r2SCAN+D3(BJ) gives As substituting for N (As_N) in AgBC4N4 (silver tetracyanoborate) (space group P-43m) (1 out of 16) a calculated widest gap near the Fermi level of 3.763 eV and a calculated gap between filled and empty levels of 3.763 eV.
r²SCAN predicts that a neutral As-on-Ag antisite in Ca2Pd3AgAs4 (space group P-4m2) (40-atom cell) has a mean outward shift of the defect site's first shell of neighbours of 0.069 Å and a largest shift of a host atom of 0.288 Å.
vdW-DF2 predicts that a neutral Te vacancy (V_Te) (site 2 of 2) in a sheet of In8Te2Se3S3 (32 atoms per supercell) (remark: doubtful) has an ionization energy of 5.70 eV.
optB88-vdW gives the (010) surface of NbPdSi (space group Pnma) (9.4 Å film) a work function of 4.62 eV.
HSE gives the (100) surface of GdCu2Ge2 (space group I4/mmm) (8.1 Å film) a calculated band gap of 0.00 eV.
r2SCAN+D3(BJ)-ATM predicts that S substituting for I (S_I) (site 2 of 3) in ordered TiBr0.5I2.5 (space group Amm2) (1 out of 20) (remark: doubtful: the cells may differ in a second way, such as a distortion that only some of them made, so their differences needn't come from the stated change) has a net spin moment of the cell of 3 μB and a largest spin moment on one atom of 0.884 μB.
HSE gives Sc5Co2Te (space group Fmmm) a density of states within about 0.4 eV of the Fermi level of 0.595 states/eV per atom.
AK13 predicts that a neutral N vacancy (V_N) in Al2NP (space group Pmn2_1) (32 atoms per supercell) has a net spin moment of the cell of 1.002 μB and a largest spin moment on one atom of 0.121 μB.